Q: What does DFT-PBEsol give for a NiAu2Zn(110) slab (#99) (6.0 Å film)?
A: The calculated band gap Eg is 0.00 eV.

Task: estimate the RS-DDH result for SrPb2Te2Se (#71).
Answer: calculated band gap Eg 1.41 eV

Task: estimate the DFT-PBEsol result for ZrAuIn (#189).
Answer: calculated band gap Eg 0.00 eV

Task: estimate the hybrid DFT (HSE06) result for CdHgSeTe (Pmc21).
Answer: calculated band gap Eg 0.66 eV

Task: estimate the hybrid DFT (HSE06) result for a Fe6PtPdNi2(110) slab (#99) (3.7 Å film).
Answer: calculated band gap Eg 0.00 eV

Q: What does hybrid DFT (HSE06) give for a Cu2AlBSe4(100) slab (#82) (8.1 Å film) (remark: doubtful: the cells may differ in a second way, such as a distortion that only some of them made, so their differences needn't come from the stated change)?
A: The calculated band gap Eg is 2.23 eV.

Task: estimate the MS-PBEl result for a LaNiSb(11-20) slab (#194) (10.9 Å film).
Answer: calculated band gap Eg 0.00 eV

Task: estimate the r2SCAN+rVV10 result for the (001) surface of Au6Cu5In (P2/m) (19.9 Å film).
Answer: calculated band gap Eg 0.00 eV

Task: estimate the DFT-PBEsol result for ZnWSe4 (#30).
Answer: calculated band gap Eg 0.00 eV

Q: What does hybrid DFT (HSE06) give for SrMg2Pt (#160)?
A: The calculated band gap Eg is 0.00 eV.

Q: What does optB86b-vdW give for an AISe(010) slab (#33) (12.8 Å film)?
A: The calculated band gap Eg is 0.77 eV.
Experiment gives bulk AgInSe2 (chalcopyrite, I-42d) a band gap of 1.24 eV (direct).

Task: estimate the HSE12+SOC result for an InAlTe3(010) slab (#14) (4.1 Å film).
Answer: calculated band gap Eg 2.60 eV